r2SCAN meta-GGA gives K4MoO4 (space group #2) a magnetic moment of 0.00 μB per atom.